{"compound": "AlNi", "space_group": "Pm-3m, cubic", "system": "antisite mixing between the sublattices, long-range order parameter 0.75, where 1 is ordered and 0 random", "method": "DFT-PBEsol", "shortest distance from Al to the nearest Al [Å]": 2.51, "shortest distance from Al to the nearest Ni [Å]": 2.28, "shortest distance from Ni to the nearest Ni [Å]": 2.37}
{"compound": "monoclinic HfO2", "system": "pair made of a S dopant on an O site and a C dopant on an O site (SO–CO), charge -2, on the O site with 4 Hf at 2.14 to 2.25 Å and the O site with 3 Hf at 2.04 to 2.14 Å, atom: S with 5 Hf at 2.37 to 3.16 Å and 8 O at 2.68 to 3.03 Å, part of the defect", "method": "r²SCAN ΔSCF", "remark": "such values missed their lab check, which had only other elements", "core-level S 2p binding-energy shift (relative to S on O's site at charge 0) [eV]": -0.40, "initial-state part of the S 2p shift (relative to S on O's site at charge 0) [eV]": -0.37, "final-state (screening) part of the S 2p shift (relative to S on O's site at charge 0) [eV]": -0.03}
{"compound": "unmodified copper (111)", "system": "ordered monolayer of the sulfonic acid C10H5F17O3S (R-SO3H → RSO3* + ½ H2, R = 1H,1H,2H,2H-perfluorodecyl), 3.04 molecules per nm², 1 per cell", "method": "BEEF-vdW on rev-vdW-DF2 geometries", "remark": "not checked against measurements", "reaction energy per molecule (from the uncoated surface and the gas, negative if favourable) [eV]": -1.53, "work function of the uncoated surface [eV]": 4.98}
{"compound": "clean Ge(001)-(2×1)", "system": "reaction Si3H8(g) → Si2H5* + SiH3* (dissociative adsorption; the two halves go to facing atoms of two dimer rows) at whichever two nearby dimer atoms give the lowest path (bare Ge and bare Ge), 2.56 nm² cell", "method": "r²SCAN+rVV10", "length of the new Si-Ge bond in the product (shorter of two) [Å]": 2.37, "length of the new Si-Ge bond in the product (longer of two) [Å]": 2.40}
{"compound": "β-CSi", "system": "Ga dopant on a Si site (GaSi), in its lowest form at each charge", "method": "DFT-HSE06", "remark": "not checked against measurements", "transition level above the valence band top at a hydrostatic volume change of -1.5% (0/-1) [eV]": 0.309, "transition level above the valence band top at a hydrostatic volume change of +1.5% (0/-1) [eV]": 0.305, "transition level above the valence band top at -2% biaxial strain in the (001) plane in the most favourable orientation (0/-1) [eV]": 0.288, "transition level above the valence band top at +2% biaxial strain in the (001) plane in the most favourable orientation (0/-1) [eV]": 0.192, "transition level above the valence band top at -1% strain under uniaxial stress along [110] in the most favourable orientation (0/-1) [eV]": 0.272, "transition level above the valence band top at +1% strain under uniaxial stress along [110] in the most favourable orientation (0/-1) [eV]": 0.285}
{"compound": "amorphous SiO2 with 4.1 OH/nm²", "system": "reaction OctPO3H2 → C8H18O3P* + H* (by O-H scission, opening one of the surface's Si-O bonds; OctPO3H2 = octylphosphonic acid), 2.90 nm² cell, gas at 10 Pa", "method": "transition-state theory on r²SCAN+rVV10", "remark": "this method missed its lab check on sticking probabilities; a lower path may exist; one patch of a glass that a learned potential made; the slab has a lower form", "Arrhenius activation energy of the reaction from the adsorbed state (250 °C) [eV]": 0.58, "log10 of the prefactor of the reaction from the adsorbed state in s⁻¹ (250 °C)": 12.0, "log10 of the rate constant of the reaction from the adsorbed state in s⁻¹ (250 °C)": 6.4, "log10 of the reverse rate constant in s⁻¹ (250 °C)": 5.4, "log10 of the forward rate per site in s⁻¹, ignoring the reverse reaction (250 °C)": 4.2}
{"compound": "amorphous Al2O3 with 7.2 OH per nm²", "system": "bis(cyclopentadienyl)cobalt adsorbed, 1.11 nm² cell", "method": "r²SCAN+rVV10", "remark": "one patch of a glass that a learned potential made; the slab has a lower form", "shortest distance from the molecule's H to the surface's Al [Å]": 3.01, "net Bader charge of the adsorbed molecule [e]": 0.02}
{"compound": "AlMe3 adsorbed on fluorinated anatase TiO2(001), with 4.7 terminal F per nm²", "system": "coverage 0.78 per nm², intact", "method": "ωB97M-V//r²SCAN+rVV10", "remark": "not checked against measurements; the real surface's reconstruction is left out; counts from the monomer, though the vapour can be largely dimers; at best metastable, as a reacted form is lower in r2SCAN+rVV10", "adsorption energy (negative if bound) [eV]": -1.41}
{"compound": "SiCl2* decomposition to SiCl* + Cl* on the Si termination of C49-TiSi2(021) in the a < c < b cell setting", "method": "harmonic transition-state theory on optB88-vdW//rev-vdW-DF2", "remark": "the same calculation in rev-vdW-DF2 missed its lab check on barriers", "log10 of the forward rate constant in s⁻¹ (200 °C)": 7.7, "log10 of the forward rate constant in s⁻¹ (300 °C)": 8.5, "log10 of the forward rate constant in s⁻¹ (400 °C)": 9.1, "log10 of the backward rate constant in s⁻¹ (300 °C, per site at unit coverages)": 3.3, "log10 of the reaction probability per collision from the gas (300 °C)": 0.0}
{"compound": "HfCl4 precursor or reactant on an unpassivated β-Si3N4(0001) surface", "system": "coverage 0.67 per nm², intact", "method": "r²SCAN+rVV10", "remark": "partly dissociated, with a bond stretched by over 18%; the surface is metastable, as it has a lower form", "net Bader charge on the adsorbate [e]": -0.41, "vacuum level shift on adsorption [eV]": 0.17}
{"compound": "five-coordinate site of α-AlF3(01-12)", "system": "reaction Al* + 3 F* + 3 SiBr4(g) → Al vacancy + AlBr3(g) + 3 SiFBr3(g) at a top Al atom (originally bonded to 5 F), 1.92 nm² cell", "method": "ωB97M-V//r²SCAN+rVV10", "remark": "r2SCAN+rVV10 missed its lab check on which materials etch", "overall reaction energy per atom removed [eV]": 4.51}
{"compound": "Rh", "space_group": "Fm-3m, cubic", "system": "(111) cleavage, cut between atomic planes 2.19 Å apart", "method": "DFT-r2SCAN", "rigid separation energy (at a rigid opening of 1.4 Å) [J/m²]": 3.543, "rigid separation energy (at a rigid opening of 1.9 Å) [J/m²]": 4.088, "rigid separation energy (at a rigid opening of 2.6 Å) [J/m²]": 4.416, "rigid separation energy (at a rigid opening of 3.6 Å) [J/m²]": 4.555, "rigid separation energy (rigidly separated, far apart) [J/m²]": 4.589}
{"compound": "anatase TiO2 with 3 Ga for Ti and 3 Ta for Ti in 8 formula units", "system": "one quasi-random cell, stress-free, space group P1, the ideal anatase cell's axes a ≤ b", "method": "DFT (LDA)", "remark": "not checked against measurements", "lattice constant a [Å]": 3.727, "lattice constant b [Å]": 3.749, "lattice constant c [Å]": 10.259, "volume per formula unit [Å³]": 35.84, "largest deviation of a cell angle from 90° [degrees]": 0.2}
{"compound": "an O vacancy holding one H in amorphous In-Ga-Zn oxide (In:Ga:Zn = 3:2:1)", "system": "mean over sites", "method": "DFT-r2SCAN", "remark": "a learned potential made the glass; not checked against measurements; in r2SCAN it would probably ionise first at some sites", "lowest single-hop barrier (charge +1, from H on metal to a hydroxyl) [eV]": 1.26, "lowest single-hop barrier (charge +1, H moves among the metals) [eV]": 1.60}
{"compound": "Ir", "space_group": "Fm-3m, cubic", "system": "under a constant hydrostatic pressure of 4 GPa, in tension along [100], other stresses relaxed, stress and strain counted from the hydrostatic state", "method": "DFT-r2SCAN", "remark": "past the first instability in r2SCAN", "distance between the Ir-Ir neighbours that the load stretches most (at 27.5% tensile strain) [Å]": 3.039, "distance between the Ir-Ir neighbours that the load stretches most (at 30% tensile strain) [Å]": 3.073, "distance between the Ir-Ir neighbours that the load stretches most (at 32.5% tensile strain) [Å]": 3.108}
{"compound": "Mg2Tl", "space_group": "P-62m, hexagonal", "system": "r2SCAN structure", "method": "PBEsol + Boltzmann transport with a constant relaxation time", "remark": "the same calculation in r2SCAN missed its lab check on Hall coefficients for a constant mean free path; a component's sign depends on the scattering that is assumed", "ordinary weak-field Hall coefficient at 295 K (negative if electron-like) (field along a) [×10⁻¹⁰ m³/C]": 0.867, "ordinary weak-field Hall coefficient at 295 K (negative if electron-like) (field along c) [×10⁻¹⁰ m³/C]": 0.066, "ordinary weak-field Hall coefficient at 295 K (negative if electron-like) (averaged over directions) [×10⁻¹⁰ m³/C]": 0.600}
{"compound": "Ru(CH2CHCHCH)(PhEt) adsorbed on Ru(10-15)", "system": "PhEt: ethylbenzene", "method": "r²SCAN+rVV10//rev-vdW-DF2", "remark": "the same calculation in rev-vdW-DF2 missed its lab check", "formation energy (against Ru(s), CH4(g) and H2(g)) [eV]": 8.40}
{"compound": "Sc2Ni", "space_group": "Fd-3m", "method": "DFT-r2SCAN", "lattice constant a [Å]": 12.065, "observed": "a = 12.12 Å (Ti2Ni type)"}
{"compound": "Er-substituted polar orthorhombic HfO2 with Er on 6.25% of cation sites and 1.56% of the O sites vacant to compensate it", "system": "stress-free, one quasi-random Hf30Er2O63 cell, single domain, axis 1 the long one and 3 along the polarization as counted from fluorite", "method": "DFT-r2SCAN", "remark": "not checked against measurements", "elastic constant C44 [GPa]": 90, "elastic constant C55 [GPa]": 81, "elastic constant C66 [GPa]": 121}
{"compound": "Br atom elimination from FeBr(CO) upon gas-phase electron capture to leave the Fe(CO)⁻ anion", "method": "r²SCAN-D4//ωB97X-D3(BJ)", "remark": "not checked against measurements", "thermochemical threshold energy at 0 K [eV]": 3.42}
{"compound": "loss of F⁻ from ZnHF on gas-phase electron attachment to leave neutral ZnH", "method": "B2GP-PLYP-D3(BJ)//ωB97X-D3(BJ)", "remark": "not checked against measurements", "thermochemical threshold energy at 0 K [eV]": 2.11}
{"compound": "lanthanum and tantalum co-doped Hf0.5Zr0.5O2, monoclinic P21/c polymorph, 6.25% and 6.25% of cation sites respectively", "system": "clamped to the polar phase's (001) plane at -2% biaxial strain, in its own lowest orientation, one quasi-random Hf14Zr14La2Ta2O64 cell", "method": "r²SCAN+rVV10", "effective coordination number of La": 6.5, "mean bond length of La [Å]": 2.329, "effective coordination number of Hf": 6.5, "mean bond length of Hf [Å]": 2.109, "effective coordination number of Zr": 6.6, "mean bond length of Zr [Å]": 2.123}
{"compound": "amorphous InGaZnO4 (cooled at 270 K/ps)", "system": "In atom (bonded to 6 O at 2.13 to 2.36 Å), defect-free, quenched sample 7", "method": "DFT-r2SCAN", "remark": "such values missed their lab check, which had only other elements; a learned potential made the glass", "quadrupole coupling C_Q of ¹¹⁵In [MHz]": -198, "field-gradient asymmetry η": 0.68}
{"compound": "gas-phase silylation reaction AlCl3 + SiHCl3 → Al(SiCl3)Cl2 + HCl", "method": "r²SCAN-D4//ωB97X-D3(BJ)", "remark": "not checked against measurements; the saddle lies below the separated products", "activation enthalpy at 298 K (from separated reactants, singlet path) [kJ/mol]": 140.7}
{"compound": "interstitial Ni inside the layer in free-standing monolayer 2H-MoS2", "method": "dielectric-dependent range-separated hybrid r²SCAN", "remark": "a further charge may be stable", "most stable charge with Fermi level in mid gap [e]": 0.00, "highest stable charge [e]": 1, "lowest stable charge [e]": 0.00}
{"compound": "(100) silicon with a 2×1 dimer reconstruction and every dimer atom singly H-terminated", "system": "etch step (*Si)2(*SiH)SiH + NF2(g) → (*Si)2(*SiH)Si• + NHF2(g) (NF2• taking H), 1.18 nm² cell", "method": "HSE06-D3(BJ)//r²SCAN+rVV10 with a CCSD(T) cluster correction", "remark": "this method missed its lab check on barriers; semilocal DFT tends to lower or remove radicals' barriers", "activation barrier (from the adsorbed state) [eV]": 0.70, "transition-state energy (relative to the separated reactants) [eV]": 0.60, "reverse barrier (from the adsorbed products) [eV]": 0.61, "overall barrier (largest rise from any state to a later one, desorption included) [eV]": 0.70}
{"compound": "bare W(110) slab", "system": "reaction Hf(NMe2)4 → C8H23HfN4* + H* (by C-H scission; Hf(NMe2)4 = tetrakis(dimethylamido)hafnium) at a full inhibitor layer of C6H6 (bound by C6H6 → C6H5* + ½ H2; 2.7 per nm²), 1.48 nm² cell, gas at 10 Pa", "method": "transition-state theory on r²SCAN+rVV10", "remark": "not checked against measurements; with estimated vibrations", "Arrhenius activation energy of the reaction from the adsorbed state (250 °C) [eV]": 1.44, "log10 of the prefactor of the reaction from the adsorbed state in s⁻¹ (250 °C)": 8.5, "log10 of the rate constant of the reaction from the adsorbed state in s⁻¹ (250 °C)": -5.4, "log10 of the reaction probability per collision (250 °C)": -16.3}
{"compound": "CoSi2", "space_group": "Fm-3m, cubic", "system": "freestanding 3.07 nm thick membrane with (111) surface orientation, made, 30 atomic layers, both faces Si-terminated and cut 0.77 Å above the next Co layer, with 8.2 H atoms/nm² adsorbed in an ordered layer on the top face", "method": "DFT-r2SCAN", "height of H above the film's highest atom [Å]": 0.95, "shortest distance from adsorbed H to Co [Å]": 1.59, "shortest distance from adsorbed H to Si [Å]": 1.71}
{"compound": "a-InGaZnO (In:Ga:Zn = 3:1:1)", "system": "O atom (bonded to 4 In at 2.14 to 2.28 Å), defect-free, quenched sample 2", "method": "DFT-r2SCAN", "remark": "such values missed their lab check; a learned potential made the glass", "quadrupole coupling C_Q of ¹⁷O [MHz]": 2.22, "field-gradient asymmetry η": 0.34}
{"compound": "Si2V", "space_group": "P6_222, hexagonal", "system": "Cl dopant on a Si site (Cl_{Si})", "method": "RPBE", "remark": "not checked against measurements", "formation energy relative to that of Cl's most stable site (extreme V-rich limit, where a native defect costs no energy) [eV]": 0.00, "formation energy relative to that of Cl's most stable site (extreme Si-rich limit, where a native defect costs no energy) [eV]": 0.98, "formation energy relative to that of Cl's most stable site (chemical potentials midway between their two extremes) [eV]": 0.00}
{"compound": "rutile O2Sn", "system": "interstitial O (O_{i}), in its lowest form at each charge", "method": "DFT-r2SCAN", "remark": "not checked against measurements", "relaxation volume (charge +2, Fermi level at the valence band top) [Å³]": 7.7, "relaxation volume (charge +2, Fermi level at the conduction band bottom) [Å³]": 24.9, "slope of the formation energy with tensile biaxial strain in the (001) plane (charge +2, Fermi level at the valence band top) [meV/%]": -126, "slope of the formation energy with tensile strain under uniaxial stress along [100] (charge +2, Fermi level at the valence band top, minimum over orientations) [meV/%]": -46, "slope of the formation energy with tensile strain under uniaxial stress along [100] (charge +2, Fermi level at the valence band top, maximum over orientations) [meV/%]": -4}
{"compound": "Ag(111) (one adatom)", "system": "reaction AgI(PMe3)* → AgI(PMe3)(g) at the added Ag atom (originally bonded to 3 Ag), 1.80 nm² cell", "method": "rev-vdW-DF2//r²SCAN+rVV10", "remark": "not checked against measurements", "desorption energy of the etch product [eV]": 1.72}